| formula | space group | system | functional | remark | substitution energy [eV] |
|---|---|---|---|---|---|
| tetragonal CdAs2 | I4_122 | W-for-Cd substitution (W_Cd), 1 in 8 | MS-PBEl | doubtful: it includes the strain energy of another functional's geometry | 3.83 |
| KLaO2 | P63/mmc | Sr substituting for K, 1 in 8 | r²SCAN | - | 0.32 |
| trigonal Ca3Ga3Si2TaO14 | P321 | Cl-for-O substitution (Cl_O) (next to 1 Ga and 1 Si), 1 in 28 | SevenNet-0+D3(BJ) (machine-learned potential) | - | 3.13 |
| monoclinic CaC2-III | - | B-for-C substitution (B_C) (5-fold site), 1 in 16 | TM | doubtful: it includes the strain energy of another functional's geometry | 2.63 |
| cubic Fe11Si5 | Pm-3m | Mn-for-Si substitution (Mn_Si) (site 1 of 3), 1 in 10 | r²SCAN | doubtful: it includes the strain energy of another functional's geometry | 0.09 |
| Mg3Cd3S2Se4 | P3m1 | As substituting for S (next to 4 Mg), 1 in 8 | PET-OMat-S (machine-learned potential) | - | 2.72 |
| orthorhombic IrB | Cmcm | Co-for-Ir substitution (Co_Ir), 1 in 16 | GGA-PBEsol | - | 0.42 |
| LaPdGa2Si | C2 | In substituting for Si, 1 in 5 | MS-B86bl | doubtful: it includes the strain energy of another functional's geometry | 0.32 |